Calculated properties

[SevenNet-0 (machine-learned potential)] ordered AlP0.25As0.25Sb0.5 (R3m), neutral Sb-site vacancy (site 1 of 2), 32 atoms per supercell, pure elements as reference: formation energy E_f = 2.05 eV
[DFT (PBEsol)] TaNbInC (P-6m2), neutral C vacancy, 32-atom cell, from the pure elements: formation energy E_f = 2.51 eV